DFT results

Q: What does DFT-HSE06 give for interstitial O near the interface of amorphous HfO2 on amorphous InGaZn4O7 (4.3 Å into the amorphous HfO2 from interface 1, bonded to 2 Hf + 1 O at charge +2, bonded to 3 Hf at charge -2) (remark: one site in one model; not converged with the cell's size; this method missed its lab check)?
A: The +1/0 trap level above the valence band edge of amorphous InGaZn$_{4}$O$_{7}$ is 1.18 eV, the E$_{c}$ − E(+1/0), amorphous InGaZn$_{4}$O$_{7}$ is 1.29 eV, the +1/0 trap level above the valence band edge of amorphous HfO$_{2}$ is 1.01 eV and the E$_{c}$ − E(+1/0), amorphous HfO$_{2}$ is 4.55 eV.

Q: What does DFT-r2SCAN give for an O vacancy near the interface of amorphous Al2O3 on amorphous InGaZn4O7 (6.7 Å into the amorphous InGaZn4O7 from interface 2, at a site bonded to 1 Ga + 1 In + 1 Zn) (remark: one site in one model; a metastable level in HSE06; the glass itself may hold the carrier; not converged with the cell's size; a lower structure may be missing; the same calculation in HSE06 missed its lab check)?
A: The +2/+1 trap level above the valence band edge of amorphous InGaZn$_{4}$O$_{7}$ is 1.16 eV.